Calculated properties

- amorphous SiO2 bearing 4.1 silicon-bound CH3 groups per square nanometer, C atom (in C4F5; bonded to 2 F and C, and to C of the surface) of reacted hexafluorobutadiene (split into C5H3F5 (with CH3 from the slab, with no bond to the surface) and F (on Si)), at a coverage of 0.69/nm²: PBEsol ΔSCF on r²SCAN+rVV10 geometries (remark: its lab check passed, but had no case like this; one small patch, and a learned potential made the glass; other products may be lower) C 1s XPS binding energy referred to the vacuum level of the surface before adsorption and calibrated to a single measured peak 295.56 eV
- β-phase Ga2O3 (C2/m) doped on Ga sites to W/(W + Ga) = 2.5 at.% (9.5×10²⁰ W atoms/cm³), uncharged dopants in a regular array, each next to 6 oxygen atoms, r2SCAN lattice as before doping, SOC ignored: r2SCAN (remark: not checked against measurements; dopant states pin the Fermi level, so the carrier count is an estimate) height of the Fermi level above the conduction band bottom for rigid-band doping of the pure crystal to the same free-electron density 0.419 eV, D(E_F) for rigid bands of the pure host at matched electron density 7.6e+20 per eV per cm³